First-principles data

We ran PBE+D3(BJ) on hafnium pentatelluride (HfTe5) (No. 63) (+2% biaxial strain in the (010) plane, other dimensions held) and found that its E_strain is 6.969 meV per atom and its average in-plane stress (σ_xx + σ_yy)/2 (tensile > 0) is 1.848 GPa.
When AlCu (P3m1) is calculated with vdW-DF-C09, the mean density of states in a window of roughly ±0.2 eV centred on E_F is 0.319 states/eV per atom.
We ran LDA on HfAg3C (No. 221) and found that its mean density of states in a window of roughly ±0.2 eV centred on E_F is 0.933 states/eV per atom, its Voigt–Reuss–Hill shear modulus is 26.18 GPa, its E_VRH is 74.49 GPa, its elastic stiffness coefficient c11 is 191.7 GPa, its elastic stiffness coefficient c12 is 144.7 GPa and its elastic stiffness coefficient c44 is 28.12 GPa.
We ran PBEsol on Cd2AsCl (No. 160) (+1.6% biaxial strain in the (0001) plane) and found that its lowest zone-centre optic mode frequency (negative when imaginary) is 25.33 cm-1.
When In2B2AsSb3 (Pmm2) is calculated with PET-OMat-S (machine-learned potential) (remark: doubtful: it relaxed to a cell whose proportions differ from the given one's by over 8%), the average volume per atom is 24.9 Å³ per atom.
We ran PBE on a two-dimensional (2D) nanosheet of antimony(III) telluride (Sb2Te3) and found that its IP is 4.92 eV.
When Y2HfTiO7 (No. 8) (-0.5% biaxial strain in the (100) plane) is calculated with PBEsol, the average volume per atom is 15.2 Å³ per atom.
When SrSi6N8 (No. 44) is calculated with PET-MAD-S 1.6 (machine-learned potential), the E_form is -1.32 eV per atom.
When YSc4GaN6 (No. 99) (at 6 GPa) is calculated with PBEsol, the average volume per atom is 11.3 Å³ per atom.
We ran PET-OMAD-S (machine-learned potential) on TiTa2MoAl8 (No. 44) and found that its average volume per atom is 15.5 Å³ per atom.
We ran HSEsol on sylvite (potassium chloride) and found that its calculated bandgap energy is 6.24 eV. In the lab, it shows a band gap of 8.5 eV (NaCl structure, approximate value).
When InGa3Al2Sb6 (No. 156) is calculated with MACE-MPA-0 (machine-learned potential), the lowest zone-centre optic mode frequency (negative when imaginary) is 26.76 cm-1.
We ran PBE0 on Li3SrGaTe4 (No. 215) and found that its calculated minimum direct band gap is 2.197 eV.
When BaH2GeO4 (No. 122) (at 6 GPa) is calculated with r2SCAN (remark: doubtful), the orientationally averaged effective hole mass (harmonic average) is 4.727 mₑ.
We ran PBE on ordered Si0.5Ge0.5 (No. 8) and found that its minimum first-shell distance around Si is 2.364 Å and its longest center-to-vertex distance in the Si coordination polyhedron is 2.438 Å.
We ran WC on WTaGe2Si2 (P4/mmm) and found that its mean density of states in a window of roughly ±0.2 eV centred on E_F is 0.246 states/eV per atom.